Computed values

Within HSE06, O in an interstitial position adjacent to F in an interstitial position in 4H-carborundum is found to have a magnetic moment (q = +1) of 0 μ_B and a magnetic moment (q = -1) of 0 μ_B. Within r²SCAN+rVV10, the N_O–O_N double antisite in C3H5NO2SZn (#19) (charge: 0) is found to have a formation energy of a close antisite pair of 0.85 eV. A neutral Rb vacancy in rubidium perrhenate (#88) (in the rubidium-rich limit) was studied in r2SCAN, where its unrelaxed formation energy E_f equals 6.92 eV and its change in total magnetic moment equals 1 μ_B. Within r2SCAN, the (100) AsLaNNi2 surface (#63) (outermost layer AsLaNNi2, subsurface AsLaNNi2) is found to have a surface energy γ of 1.40 J m⁻². Within r2SCAN, the (101) surface of ScMn2Ga5 (I4/mmm) (ending in half a plane of Ga over Ga and Mn) is found to have a workfunction of 4.42 eV. Within r2SCAN, the (0001) AlRhY4Zn2 surface (#166) (outermost layer Zn, subsurface Y and, on the other side, outermost layer Y, subsurface Rh) is found to have an average surface energy of 1.28 J m⁻² and a half the trace of the mean surface stress tensor (tensile positive) of 1.8 N/m. Within HSE06, substitutional Dy on the Ag site in Ag3RbS2 (#12) (site multiplicity 4, Wyckoff letter i, coordinates 0.4, 0, 0.35) (remark: further charges may be stable; 4f levels left out) is found to have a (2+/+) defect level above the top of the valence band of 1.06 eV, a (2+/+) defect level below the bottom of the conduction band of 0.08 eV, a (+/0) defect level above the top of the valence band of 1.12 eV and a (+/0) defect level below the bottom of the conduction band of 0.02 eV. Cd on the Te site in Cd3MgTe4 (#121) (under the most favorable growth conditions for the defect) was studied in r²SCAN+rVV10 with HSE06 band edges (remark: further charges may be stable), where its formation energy at the VBM for charge state +2 equals 0.26 eV, its formation energy at the VBM for charge state +1 equals 1.34 eV, its formation energy at the VBM for charge state 0 equals 2.35 eV, its formation energy at the VBM for charge state -1 equals 4.26 eV and its formation energy at the VBM for charge state -2 equals 6.31 eV. Within r2SCAN, the (011) AgBaO9P3 surface (#19) (outermost layer BaO, subsurface O) is found to have an outward relaxation of surface O atoms relative to the slab center of -0.07 angstrom and an outward relaxation of surface Ba atoms relative to the slab center of -0.23 angstrom. Within r2SCAN, the Ag_Ga–Ga_Ag double antisite in β-silver gallate (charge: 0) is found to have a formation energy of a close antisite pair of 2.38 eV. the (001) GaNdPt surface (#62) (outermost layer Nd, subsurface Pt) was studied in r2SCAN, where its outward relaxation of surface Nd atoms relative to the slab center equals -0.12 angstrom. Within r2SCAN, the (11-20) surface of La3CrWO6S3 (P63/m) (ending in half a plane of La over S) is found to have a surface energy γ of 0.91 J m⁻². A neutral Mg vacancy in GaMg2Pt5 (#55) (in the magnesium-rich limit) was studied in r2SCAN, where its unrelaxed formation energy E_f equals 3.36 eV and its change in total magnetic moment equals 0.0 μ_B. FMg2N (#141) was studied in r2SCAN, where its Mg–F nearest-neighbor distance equals 2.12 angstrom and its Mg–N nearest-neighbor distance equals 2.12 angstrom. the (010) Ca2Ga2O5 surface (#46) (outermost layer a half layer of O, subsurface O, from the bulk band edges) was studied in HSE06, where its electron affinity χ equals 3.19 eV. The (0001) surface of RuIr2 (P-3m1) (ending in Ir over Ru) was studied in r2SCAN, where its workfunction equals 5.28 eV. The Bi self-interstitial in Bi2CaO4 (#12) was studied in HSE06 (remark: further charges may be stable), where its (3+/-) defect level above the top of the valence band equals 2.57 eV, its (3+/-) defect level below the bottom of the conduction band equals 0.35 eV, its (-/2-) defect level above the top of the valence band equals 2.71 eV, its (-/2-) defect level below the bottom of the conduction band equals 0.20 eV, its (2-/3-) defect level above the top of the valence band equals 2.81 eV and its (2-/3-) defect level below the bottom of the conduction band equals 0.10 eV. Within HSE06, F in an interstitial position adjacent to substitutional Hf on the Si site in low quartz (silicon(IV) oxide) (remark: the host may rearrange around Hf_Si–F_i(0); Hf_Si–F_i can rearrange into a lower defect) is found to have a magnetic moment (q = 0) of 1 μ_B. A N vacancy in rock salt aluminium nitride was studied in HSE06, where its (3+/2+) defect level above the top of the valence band equals 0.71 eV, its (3+/2+) defect level below the bottom of the conduction band equals 5.35 eV, its (2+/+) defect level above the top of the valence band equals 1.16 eV, its (2+/+) defect level below the bottom of the conduction band equals 4.90 eV, its (+/0) defect level above the top of the valence band equals 4.76 eV and its (+/0) defect level below the bottom of the conduction band equals 1.30 eV. Within r²SCAN+rVV10 with HSE06 band edges, substitutional Pb on the Tl site in GeLaSe4Tl (#61) (under the most favorable growth conditions for the defect) (remark: further charges may be stable) is found to have a formation energy (E_F = E_g/2) of 0.55 eV. H in an interstitial position in tungstia (#14) was studied in r²SCAN with HSE06 band edges, where its (+/0) defect level below the bottom of the conduction band equals 0.02 eV. Within r²SCAN with HSE06 band edges, substitutional Si on the B site in B2K2O6Zr (#166) (under the most favorable growth conditions for the defect) (remark: further charges may be stable) is found to have a formation energy at the VBM for charge state +1 of -0.95 eV, a formation energy at the VBM for charge state 0 of 2.27 eV and a formation energy at the VBM for charge state -1 of 5.30 eV. Within HSE06, substitutional Ti on the Ga site adjacent to substitutional N on the O site in monoclinic gallium sesquioxide (remark: N_O–Ti_Ga(+4) may not be converged) is found to have an E_b (N_O[3+] + Ti_Ga[+] -> (N_O-Ti_Ga)[4+], positive means attraction) of -1.40 eV. The (100) surface of Sc2ZrO (Cmmm) (ending in Sc2ZrO over Sc2ZrO) was studied in r2SCAN, where its surface energy γ equals 1.30 J m⁻².